MoN (space group Pnma, no. 62), bound C–vacancy pair, with the vacancy on the Mo site,, C next to 1 N, host N displaced off the lattice sites by r2SCAN => shortest C-N distance 1.31 Å, distance of C from the nearest ideal N site (a vacated one) 0.14 Å, distance of C from the nearest vacated Mo site 2.3 Å